We ran DFT-PBEsol on TiMoN in I41md (-1.2% uniaxial strain along [100]) and found that its lattice parameter c is 8.154 Å, its ρ$_{calc}$ is 7.386 g/cc, its nearest-neighbor distance averaged over all atoms is 2.038 Å, its minimum distance from N to its nearest neighbors is 2.018 Å, its maximum first-shell bond length around nitrogen is 2.103 Å and its mean ε$_{trans}$ is 0.615 %.

We ran PBE+D3(BJ) on AlBNP in P$\bar{6}$m2, #187 (+2% strain applied along the [11$\bar{2}$0] axis) and found that its lattice parameter c is 6.501 Å, its ρ$_{calc}$ is 2.420 g/cc, its nearest-neighbor distance averaged over all atoms is 1.826 Å, its minimum distance from N to its nearest neighbors is 1.829 Å, its maximum first-shell bond length around nitrogen is 1.837 Å and its mean ε$_{trans}$ is -0.377 %.